Bi₂Te₃, freestanding sheet, two layers, turned 180°, Te over a deeper Te by PBE+D3(BJ) (remark: doubtful) → ionization potential (IP) 4.93 eV
AlInGa2Sb4 (P-4m2), 1 + 1 superlattice by PET-OMat-S (machine-learned potential) → C44 32.00 GPa, Poisson's ratio (Voigt–Reuss–Hill average) 0.259, empirical-model Hv 3.637 GPa, longitudinal acoustic velocity (polycrystalline average) 3.831 km s⁻¹, polycrystalline transverse sound velocity 2.186 km s⁻¹, Debye temperature from elastic constants 228.7 K
SrFeO₂ (P4/mmm) by GGA-PBE → net magnetization 0.74 μB/atom
Pb₄TeSSe₂ (P4mm), 1 + 1 superlattice by SevenNet-l3i5 (machine-learned potential) → volume per atom 31.1 Å^3/atom
Sc₂AlN₃ (Immm) by MS2 (remark: doubtful: it includes the strain energy of another functional's geometry) → ΔH_f -1.72 eV/atom
Cd₂MgZnTe₄ (I-4), 1 + 1 superlattice by GGA-PBEsol → volume per atom 32.3 Å^3/atom
PtTe, sheet, two layers, turned 180°, Te over Pt by WC → near-Fermi-level density of states (DOS, window half-width ≈ 0.2 eV) 0.510 states/eV per atom
TiSSe, sheet, two layers, turned 180°, Se over Se by r2SCAN meta-GGA → computed bandgap 0.00 eV
Sr₂MnWO₆ (Fm-3m) by GGA-PBEsol → net magnetization 0.33 μB/atom
Nb₆GaSb (Pm-3), 1 + 1 superlattice by DFT-LDA (remark: doubtful) → near-Fermi-level density of states (DOS, window half-width ≈ 0.4 eV) 1.059 states/eV per atom
CsTaSe₃ (P6₃mc) by r2SCAN meta-GGA → volume per atom 31.7 Å^3/atom
WSSe, freestanding sheet, two layers, turned 180°, S over a hollow by rSCAN (remark: doubtful) → EA 3.37 eV
RuRhCoNi (Pm), 1 + 1 superlattice by GGA-PBEsol → volume per atom 12.1 Å^3/atom
InS, sheet, two layers, parallel, S over S by HSE06 hybrid DFT → computed bandgap 2.41 eV
Y2PtAuZn2 (P4mm), 1 + 1 superlattice by PET-OMAD-S (machine-learned potential) → volume per atom 19.1 Å^3/atom
TiTe2, sheet, two layers, parallel, Te over Ti by DFT-LDA → work function φ 5.05 eV
BiSbSTe₂, freestanding sheet by PBE+D3(BJ) (remark: doubtful) → ionization potential (IP) 6.02 eV
InAlPSb (P3m1) by MACE-MPA-0 (machine-learned potential) → ΔH_f -0.24 eV/atom
Ni₂GeAl (P4/mmm) by MACE-MPA-0 (machine-learned potential) (remark: doubtful: it relaxed to a cell whose proportions differ from the given one's by over 8%) → volume per atom 12.3 Å^3/atom
WSeTe, freestanding sheet, two layers, parallel, Te over Se by HSE06@PBE (remark: doubtful) → EA 4.11 eV
NbS₂, freestanding sheet, two layers, parallel, S over Nb by DFT-LDA → work function φ 5.63 eV
FeSeS (P2/m), 1 + 1 superlattice by GGA-PBEsol → average distance from S to its 4 nearest neighbors 2.314 Å, average distance from Se to its 4 nearest neighbors 2.333 Å
MoTe2, sheet, two layers, turned 180°, Te over Te by r2SCAN+rVV10 → EA 3.85 eV
Zn₂SeTe (Pmn2₁) by SevenNet-l3i5 (machine-learned potential) → volume per atom 26.6 Å^3/atom